Simulation summary

Compound, Space group, Method, Bulk modulus K [GPa]
K₂Zn₃SnP₄ (potassium zinc tin phosphide), No. 21, r²SCAN+rVV10, 37
intermetallic Hf₃Rh, No. 121, r²SCAN, 136
Mg₂BaSi₂O₇, No. 15, r²SCAN, 69
CaSn₄Te₅ (calcium tin telluride), No. 71, r²SCAN+rVV10, 46
Ga₂Ag₂TeSe₃, No. 5, r²SCAN+rVV10, 56
ZrSrNaSbO₆, No. 216, r²SCAN, 174
NbW4, R-3m, r²SCAN, 289
HfZr₄N₄ (hafnium zirconium nitride), No. 12, r²SCAN, 221
In2Te, P-3m1, r²SCAN+rVV10, 32
spinel trinickel tetrasulfide, -, r²SCAN, 101
intermetallic CaCuAl₄, No. 63, r²SCAN, 77
intermetallic FeZn, No. 123, r²SCAN, 138
Al₂CaSrSi₂N₆, No. 1, r²SCAN, 175
Co₂₁Ge₂B₆, No. 225, GGA-PBEsol, 246
Ca₃Ga₂P₄ (calcium gallium phosphide), No. 15, r²SCAN, 61
Ca₂Ga₂O₅ (calcium gallium oxide), No. 61, r²SCAN, 86
CuIn3P2Te2, P-4m2, r²SCAN+rVV10, 61
GaMoF6, R-3, r²SCAN+U, 34
Pt₂CeB₂C, No. 139, r²SCAN+rVV10, 203
ErCr4Al8, I4/mmm, r²SCAN, 99
ordered In₀.₅Al₀.₅O, No. 166, r²SCAN, 168
ZnBeO₂ (zinc beryllium oxide), No. 33, r²SCAN+rVV10, 187
Be3Si9B36C, R3m, r²SCAN, 165
intermetallic YAuZn₁₁, No. 12, r²SCAN, 99
Ti₄WC₅ (titanium tungsten carbide), No. 12, r²SCAN, 290
DyMoC₂ (dysprosium molybdenum carbide), No. 62, GGA-PBEsol, 217
Li₃AgGe (lithium silver germanide), No. 63, r²SCAN+rVV10, 47
ZrSi2, Cmcm, r²SCAN, 130
CoRu₂S₄ (cobalt ruthenium sulfide), No. 160, r²SCAN, 112
Zr3HgO, Pm-3m, GGA-PBEsol, 151
SrAlTaO₅ (strontium aluminum tantalum oxide), No. 15, r²SCAN, 129
Gd5Te7, P-1, r²SCAN, 36